Formula; Symmetry; Case; Method; Remark; Result
Se₄SnTa; No. 164; -; LDA; -; density of states within about 0.4 eV of the Fermi level 0.331 states/eV per atom
Cu₃Pt; No. 221; (111)-oriented surface, 4.2-Å-thick slab; PBE; doubtful; density of states within about 0.2 eV of the Fermi level 0.457 states/eV per atom